Computed values

Compound, Symmetry, Case, Method, Remark, Result
GaAl3N4, Cc, "Zn substituting for Ga, 1 in 4", DFT (LDA), "doubtful: the moment doesn't fit the electron count, so bands are partly filled on this k-mesh", total magnetization of the cell 0.594 μB; maximum local spin moment 0.160 μB
monoclinic CaV2O5, P21/m, "Ag(V) defect, 1 in 8", DFT (r2SCAN), -, total magnetization of the cell 2 μB; maximum local spin moment 0.754 μB
monoclinic Ti10FeSb5, C2, "neutral V(Sb) defect (next to 2 Fe and 8 Ti), 32-atom cell", DFT-PBEsol, doubtful, total magnetization of the cell 0.000 μB
triclinic SiGe, P1, "neutral V(Ge) defect (site 3 of 7), 28-atom cell", Hartree-Fock, "doubtful: the run may have ended in a false, metastable or unconverged electronic or spin state", total magnetization of the cell 0.500 μB; maximum local spin moment 0.232 μB
tetragonal Cs2Ca2PAs, P4mm, "neutral V(Cs) defect (next to 2 As, 4 Ca, 4 Cs and 4 P), 48-atom cell", DFT-PBEsol, doubtful, total magnetization of the cell 0.445 μB; maximum local spin moment 0.037 μB
VS2N3Br2, P-1, "neutral S vacancy (site 1 of 2), 32-atom cell", DFT (r2SCAN), -, total magnetization of the cell 2 μB
cubic Ag3AsO4, P-43n, "Mn(Ag) defect, 1 in 12", HSEsol, -, total magnetization of the cell 5.004 μB; maximum local spin moment 4.312 μB
tetragonal Ba2GeO4, I4/mmm, "Na(Ba) defect, 1 in 10", DFT (r2SCAN), -, total magnetization of the cell 1 μB; maximum local spin moment 0.064 μB
orthorhombic CaIn2O4, Cmcm, "N(O) defect (next to 2 Ca and 3 In), 1 in 16", DFT (r2SCAN), -, total magnetization of the cell 1 μB; maximum local spin moment 0.687 μB
cubic Cs2SrCdCl6, Fm-3m, "neutral V(Cl) defect, 30-atom cell", r²SCAN+D4, -, total magnetization of the cell 1 μB; maximum local spin moment 0.258 μB
tetragonal zircon BiVO4, I41/amd, "Br substituting for O, 1 in 24", OFR2, -, total magnetization of the cell 1 μB; maximum local spin moment 0.846 μB
stannite Ag2ZnSnS4, -, "Cr(Ag) defect, 10% Cr", AM05, "doubtful: the moment doesn't fit the electron count, so bands are partly filled on this k-mesh", total magnetization of the cell 4.751 μB; maximum local spin moment 3.714 μB